- SiO2(101) (α-cristobalite, single SiOH: 4.9 nm⁻²), N atom (in H3N2Ru; bonded to 2 H, N and Ru) of the adsorbed product of the step O-Ru(C5H5)* + N2H4 → O-Ru(NHNH2)* + CpH (earlier: RuCp2 binds at O-H and loses Cp as CpH), coverage 0.61 × 10¹⁴ cm⁻²: r2SCAN ΔSCF on r2SCAN+rVV10 geometries (remark: its lab check passed, but had no case like this; the product may have lower forms) N 1s binding energy (referenced to the vacuum level of the adsorbate-free surface, calibrated to one measured line) 407.39 eV
- gas-phase dissociation CH2SiMe3⁺ (rearranged) → CH3Si(CH)(CH3)2⁺ (rearranged) + H, parent molecule: trimethylsilylmethyl radical: ωB97M-V//ωB97X-D3(BJ) (remark: not checked against measurements) D(0 K) 3.72 eV
- dissociative electron attachment to gas-phase Sn(SH)4 forming SH⁻ and Sn(SH)3: CCSD(T)//ωB97X-D3(BJ) (remark: not checked against measurements) thermodynamic threshold (T = 0 K) 0.66 eV
- amorphous SiOₓ with x = 1.5 (modelled as Si44O66), reaction Si-O + HF → Si-F + H-O of one molecule with one Si-O bond, at one 1.65 Å bond picked for a low product, with the attacked Si bonded to 2 O and 2 Si, and the leaving O to 2 Si at an angle of 153° to the bond, at the transition state: r2SCAN+rVV10 (remark: the glass is a bond-switching model) attacked-Si Bader charge 1.76 e, Bader charge on the leaving O atom -1.56 e, AIM charge on the fluorine atom from the reactant molecule -0.81 e, partial charge (Bader) on the transferred H 0.68 e
- Si-H cleavage reaction between the H2F3⁻ anion and the native oxide layer on Si in aqueous media (cluster model: Si(OSiH3)3-H), 3 additional explicit water molecules, 1 M etchant, associative mechanism: LC-ωPBE-D3(BJ)/SMD//B3LYP-D4 (remark: this method missed its lab check) Gibbs free energy of the product complex relative to the separated reactants at 25 °C -65.0 kJ/mol
- gas-phase dissociation Ta(NEt)F3 → Ta(NEt)F2 + F: ωB97M-V//ωB97X-D3(BJ) (remark: not checked against measurements) BDE at 0 K 6.48 eV
- pair of neutral Rh and I atoms in vacuum, lowest-lying state found, measured from the free-atom dissociation limit: scalar-relativistic PBE0 (remark: not checked against measurements) interaction energy ΔE_int at 0.8 Å 660.2 eV, interaction energy ΔE_int at 0.9 Å 416.3 eV, interaction energy ΔE_int at 1 Å 268.5 eV, interaction energy ΔE_int at 1.1 Å 173.0 eV, interaction energy ΔE_int at 1.2 Å 111.0 eV, interaction energy ΔE_int at 1.3 Å 71.23 eV
- pseudomorphic Os on Ni(100): r2SCAN+rVV10 (remark: this method missed its lab check on wetting) ΔEf (ML 1) per atom vs. unstrained bulk metal, negative for wetting 1.00 eV, ΔE per atom for adding monolayer 2 from unstrained bulk metal 1.28 eV, ΔE per atom for adding monolayer 3 from unstrained bulk metal 0.88 eV, γ(1 ML/substrate) − γ(bare substrate), with μ_metal = E_bulk 2.67 J/m2, monolayer binding energy per adatom, relative to atoms in vacuum, for the first ML (> 0 if bound) 7.56 eV
- WI + O⁺ + 2e⁻ channel in the electron ionization of gas-phase WOI: CCSD(T)//ωB97X-D3(BJ) (remark: not checked against measurements; a large triples correction) thermodynamic threshold (T = 0 K) 21.04 eV
- RuSi [Pm-3m, No. 221], Si_i center, lowest-energy non-dumbbell interstitial found, in an open site: RPBE + dilute-defect thermodynamics (remark: not checked against measurements) effective defect formation energy E_f,eff from the local Arrhenius slope of concentration at 300 °C, stoichiometric compound 5.68 eV, effective formation energy at 300 °C with 0.2 at.% excess Ru 6.34 eV, effective formation energy at 300 °C with 0.2 at.% excess Si 5.02 eV
- surface reaction SiH2F2_ads → SiHF2_ads + H_ads on C54-type TiSi2(131) terminated by both Si and Ti atoms (axis convention a < b < c): r2SCAN+rVV10//rev-vdW-DF2 (remark: the same calculation in rev-vdW-DF2 missed its lab check) Ea from the adsorbed reactant 0.04 eV, transition-state energy relative to the gas-phase reactant -1.34 eV
- SiH2OH* dissociation into SiH2* and OH* on Ru(0001): optB88-vdW//rev-vdW-DF2 (remark: not checked against measurements; a bond is so stretched that an adsorbate may be little more than its pieces) energy of reaction with all species adsorbed separately 0.61 eV